DFT results

formula; space group; system; functional; remark; energy of substitution [eV]
hexagonal TaWMo2Se8; No. 187; Bi_Mo defect, 1 of 6 replaced; MACE-MPA-0 (machine-learned potential); doubtful: it includes the strain energy of another functional's geometry; 4.44